Calculated properties

Formula; Symmetry; System; Functional; Remark; Result; measured
In3GaAs4; No. 221; -; PBEsol; -; cell volume per atom 21.7 Å³ per atom; -
TiAlN2; No. 122; neutral point defect Ti_Al, periodic cell with 32 atoms; PBEsol; -; density of electronic states g(E) within roughly 0.4 eV on either side of the Fermi level 0.469 states/eV per atom; -
CsRbSe6; No. 1; -; PBEsol; doubtful: it relaxed to a cell whose proportions differ from the given one's by over 8%; ΔHf -0.51 eV/atom; -
(110)-oriented Ti5Pd3 surface; No. 123; 4.1 Å thick film; N12; -; work function φ 3.47 eV; -
Ti2TaRu6Al3; P-3m1; neutral Ru vacancy (next to 4 Al, 3 Ta and 1 Ti), 36-atom cell; r2SCAN; -; density of electronic states g(E) within roughly 0.4 eV on either side of the Fermi level 0.605 states/eV per atom; -
MnFeAs; No. 216; -; vdW-DF2; doubtful; "density of electronic states g(E) within roughly 0.4 eV on either side of the Fermi level 0.784 states/eV per atom; degree of spin polarisation around EF 86.66 %; largest on-site spin moment 2.652 μ_B"; MnFeAs (tetragonal, P4/nmm): ordered moment = 3.6 μB (for Mn, 290 K)
AgPd7; No. 12; -; r²SCAN+D3(BJ)-ATM; doubtful: it includes the strain energy of another functional's geometry; mixing energy relative to Ag and Pd in the P63/mmc structure -20.50 meV per atom; -
Pd2In; Pnma; (100) surface, 11.3 Å film; WC; -; density of electronic states g(E) within roughly 0.2 eV on either side of the Fermi level 0.400 states/eV per atom; -